Simulation summary

| Compound | Method | Remark | Step-foot site energy referenced to the terrace [eV] |
|---|---|---|---|
| isolated Al adatom at the A-type step (square microfacet) of Ag(111) | RPBE | the adatom is metastable, as it's lower once it enters or rearranges the surface | -0.655 |